Computed values

Mg₂RhAl₄Ge₂ in I4/mmm by r2SCAN -> interband imaginary permittivity ε″ at 0.5 eV 16, interband imaginary permittivity ε″ at 0.75 eV 18, interband imaginary permittivity ε″ at 1 eV 10, interband imaginary permittivity ε″ at 1.25 eV 11, interband imaginary permittivity ε″ at 1.5 eV 10, interband imaginary permittivity ε″ at 2 eV 21
YScPd₂Al₄ in Amm2 by r2SCAN -> Fermi-level DOS projected onto Y 4d orbitals (per eV per Y atom) 0.72, Fermi-level DOS projected onto Sc 3d orbitals (per eV per Sc atom) 0.90, Fermi-level DOS projected onto Pd 4d orbitals (per eV per Pd atom) 0.12, Fermi-level DOS projected onto Al 3p orbitals (per eV per Al atom) 0.31
Y₂ZrIn₃ in P4/mmm by r2SCAN -> atomic volume 24.6 Å³ per atom
Ba2CuAl4Si3 in P-4m2 by r2SCAN -> Cu quadrupolar coupling magnitude 24.4 MHz, highest NQR transition frequency for Cu 12.2 MHz
Ba2LaAu6 in P6/mmm by r2SCAN -> Au 5d electron count per atom (filled states) 9.8, normalized first moment of the occupied Au 5d projected density of states about E_F -4.53 eV
Ba₂Rh₅Ge₄ in Fmmm by r2SCAN -> atomic volume 19.9 Å³ per atom
CsTlVCl₆ in C2 by r²SCAN+U+rVV10 shifted to the HSE06 gap -> calculated excess of the optical onset over the energy gap 0.02 eV, direct-transition absorption onset at α = 10 × 10⁴ cm⁻¹ 1.76 eV, direct absorption coefficient at 589 nm 9.6 per μm, limiting efficiency of a 0.5-micrometre-thick solar cell based on the direct absorption spectrum 28.1 %
MnPd₅Zn₄ in P4/mmm by r2SCAN -> plasma frequency ω_p 4.33 eV, v_F,rms 7.16 ×10⁵ m/s, ρλ 19.7 ×10⁻¹⁶ Ω m², minimum plasma frequency 4.26 eV, Drude plasma energy (maximum over directions) 4.36 eV, ρλ product along the best axis 19.6 ×10⁻¹⁶ Ω m²
Ti₂MoSn in Cmcm by r2SCAN -> Fermi-level DOS projected onto Ti 3d orbitals (per eV per Ti atom) 0.51, Fermi-level DOS projected onto Mo 4d orbitals (per eV per Mo atom) 0.19, Fermi-level DOS projected onto Sn 5s orbitals (per eV per Sn atom) 0.006, Fermi-level DOS projected onto Sn 5p orbitals (per eV per Sn atom) 0.041
La₂Ir₄Sn₃Ge in P4̄m2 by r2SCAN -> mean La Bader volume 21.7 Å³, mean Ir Bader volume 24.3 Å³, mean Sn Bader volume 18.3 Å³, mean Ge Bader volume 16.5 Å³
Hf6MnSi2 in P-62m by r2SCAN -> net spin moment 0.28 Bohr magnetons per atom
AgMnO₃ in Im3̄ by r²SCAN+U -> ΔE_f -1.13 eV per atom
Rb3Ti3P7S25 in P63 by r²SCAN+rVV10 shifted to the HSE06 gap -> calculated excess of the optical onset over the energy gap 0.05 eV, direct-transition absorption onset at α = 10 × 10⁴ cm⁻¹ 2.81 eV, direct absorption coefficient at 589 nm 0.00 per μm, limiting efficiency of a 0.5-micrometre-thick solar cell based on the direct absorption spectrum 14.7 %
Pd3In2Sb in Cmcm by r2SCAN -> average QTAIM charge of Pd -0.57 e, average QTAIM charge of In 0.66 e, average QTAIM charge of Sb 0.39 e
TaNiAu₂ in P4mm by r2SCAN -> bare conduction-electron plasma energy E_p 5.51 eV, minimum unscreened ħω_p over polarizations 4.80 eV, energy of the lowest plasmon mode 12.03 eV, plasmonic quality factor −ε_1/ε_2 at 633 nm 0.65, solar absorptance of an opaque sample 35 %, luminous transmittance T_lum for a 10 nm thin film 30 %
ordered CaIn₀.₅Ga₃.₅ in P4̄m2 by r2SCAN -> 450 nm reflectance 66 %, 550 nm reflectance 61 %, 633 nm reflectance 60 %, 650 nm reflectance 60 %
CoPd₂Sn₆ in P2₁/c by r2SCAN -> atomic volume 21.2 Å³ per atom
Cs₂TlCl₃ in R3̄c by r²SCAN+rVV10 -> conduction-band effective mass 0.91 m₀
RbBF4 in Pnma by r2SCAN -> Pugh's ratio B/G 2.82, longitudinal speed of sound 3.07 km/s, shear sound velocity 1.51 km/s, mean sound velocity v_m 1.69 km/s, Θ_D 204 K, κ_min 0.55 W/m-K
La4Sn2N in P21/m by r2SCAN -> Sn 5p electron count per atom (filled states) 3.1, normalized first moment of the occupied Sn 5p projected density of states about E_F -1.49 eV, N 2p electron count per atom (filled states) 3.7, normalized first moment of the occupied N 2p projected density of states about E_F -3.59 eV
Li8Be5(BO3)6 in P-1 by r²SCAN + SOC -> electronic band gap at the r2SCAN+SOC level 6.47 eV
YAlS₃ in Pnma by r2SCAN -> conduction-band effective mass 0.82 m₀
BaPdCm₂O₅ in P4/mbm by r2SCAN -> shortest Pd–O distance 2.00 angstrom, shortest Cm–O bond length 2.29 angstrom, shortest Ba–O distance 2.96 angstrom
BaAu4Sn in Cmcm by r2SCAN -> wavelength of the dip in reflectivity 460 nm, minimum reflectance of the dip 48 %
C₁₄H₁₄N₂O₅ in P1̄ by r²SCAN+rVV10 -> valence-band separation E_v1 − E_v2 0.01 eV
CaSiN₂ in I4̄2d by r2SCAN -> elastic shear modulus 83.8 GPa, modulus of elasticity 212 GPa, Poisson ratio (ν) 0.26, density 3.33 g/cm3, bulk modulus (K) 138 GPa, A^U 1.8
FeTi₄Te₈ in C2/m by r²SCAN+rVV10 -> atomic volume 25.2 Å³ per atom
ScCo₃As₂ in C2/m by r2SCAN -> shortest Co–As distance 2.22 angstrom, shortest Sc–As distance 2.80 angstrom, shortest Sc–Co distance 2.83 angstrom
Sr₂RhIr₃ in R3̄m by r2SCAN (remark: metallic, and in good metals electrons carry most of the heat) -> Pugh's ratio B/G 2.61, longitudinal speed of sound 4.25 km/s, shear sound velocity 2.14 km/s, mean sound velocity v_m 2.40 km/s, Θ_D 268 K, κ_min 0.67 W/m-K
Er(OH)2Br in P21/m by r²SCAN+rVV10 (remark: 4f levels left out) -> calculated E_gap 4.42 eV
Sr2TeSe in P4/mmm by r²SCAN+rVV10 -> average QTAIM charge of Sr 1.50 e, average QTAIM charge of Te -1.47 e, average QTAIM charge of Se -1.53 e
FeRu₃Ir₄ in C2/m by r2SCAN -> mean Fe Bader volume 10.0 Å³, mean Ru Bader volume 13.3 Å³, mean Ir Bader volume 15.0 Å³